r²SCAN run on tetragonal Bi2 Cl1 Lu1 O4 [#123] finished: band gap pressure coefficient = -31.2 meV/GPa, calculated hydrostatic deformation potential of the gap (dE_g/dlnV) = 2.23 eV, calculated hydrostatic deformation potential of the lowest direct gap (dE/d ln V) = 2.36 eV, bulk modulus B = 71.6 GPa
r2SCAN+rVV10 run on monoclinic C6H12N2O6P2Zn2 [#14] finished: band gap pressure coefficient = 124 meV/GPa, calculated hydrostatic deformation potential of the gap (dE_g/dlnV) = -2.80 eV, calculated hydrostatic deformation potential of the lowest direct gap (dE/d ln V) = -2.58 eV, bulk modulus B = 22.6 GPa
r2SCAN+rVV10 run on triclinic C26H40P2 [#2] finished: band gap pressure coefficient = -53.3 meV/GPa, calculated hydrostatic deformation potential of the gap (dE_g/dlnV) = 0.57 eV, calculated hydrostatic deformation potential of the lowest direct gap (dE/d ln V) = 0.55 eV, bulk modulus B = 10.7 GPa
r2SCAN+rVV10 run on CaY2Te4 [P2/m] finished: band gap pressure coefficient = -79.8 meV/GPa, calculated hydrostatic deformation potential of the gap (dE_g/dlnV) = 2.90 eV, calculated hydrostatic deformation potential of the lowest direct gap (dE/d ln V) = 2.90 eV, bulk modulus B = 36.4 GPa
r2SCAN+U+rVV10 run on monoclinic Cu1 Mn5 O12 [#12] finished: band gap pressure coefficient = -5.6 meV/GPa, calculated hydrostatic deformation potential of the gap (dE_g/dlnV) = 0.25 eV, volume dependence of the magnetic moment, ∂ln m/∂ln V = 0.11, bulk modulus B = 44.3 GPa
r2SCAN+rVV10 run on monoclinic C6H7NS [#7] finished: band gap pressure coefficient = -213 meV/GPa, calculated hydrostatic deformation potential of the gap (dE_g/dlnV) = 2.03 eV, calculated hydrostatic deformation potential of the lowest direct gap (dE/d ln V) = 1.63 eV, bulk modulus B = 9.5 GPa
r²SCAN run on cubic Ga1 O6 Sr2 V1 [#225] finished: band gap pressure coefficient = 11.1 meV/GPa, calculated hydrostatic deformation potential of the gap (dE_g/dlnV) = -2.05 eV, calculated hydrostatic deformation potential of the lowest direct gap (dE/d ln V) = -2.21 eV, bulk modulus B = 185 GPa
r²SCAN run on orthorhombic C1 O5 Y2 [#40] finished: band gap pressure coefficient = 22.7 meV/GPa, calculated hydrostatic deformation potential of the gap (dE_g/dlnV) = -3.10 eV, calculated hydrostatic deformation potential of the lowest direct gap (dE/d ln V) = -2.72 eV, bulk modulus B = 137 GPa
r²SCAN run on orthorhombic La1 Se3 V1 [#62] finished: band gap pressure coefficient = 8.2 meV/GPa, calculated hydrostatic deformation potential of the gap (dE_g/dlnV) = -0.62 eV, calculated hydrostatic deformation potential of the lowest direct gap (dE/d ln V) = 0.09 eV, volume dependence of the magnetic moment, ∂ln m/∂ln V = 0.42, bulk modulus B = 75.9 GPa
r2SCAN+rVV10 run on monoclinic Cs3 P2 S8 Sm1 [#14] (remark: 4f levels left out) finished: band gap pressure coefficient = -52.2 meV/GPa, calculated hydrostatic deformation potential of the gap (dE_g/dlnV) = 1.12 eV, calculated hydrostatic deformation potential of the lowest direct gap (dE/d ln V) = 1.13 eV, bulk modulus B = 21.5 GPa
r2SCAN+U run on tetragonal Ni(VO)2(PO4)2·4H2O [#87] finished: band gap pressure coefficient = 11.4 meV/GPa, calculated hydrostatic deformation potential of the gap (dE_g/dlnV) = -0.90 eV, calculated hydrostatic deformation potential of the lowest direct gap (dE/d ln V) = -0.57 eV, volume dependence of the magnetic moment, ∂ln m/∂ln V = 0.13, bulk modulus B = 79.3 GPa
r²SCAN run on beta-NaVO3 finished: band gap pressure coefficient = 43.3 meV/GPa, calculated hydrostatic deformation potential of the gap (dE_g/dlnV) = -1.19 eV, calculated hydrostatic deformation potential of the lowest direct gap (dE/d ln V) = -1.10 eV, bulk modulus B = 27.6 GPa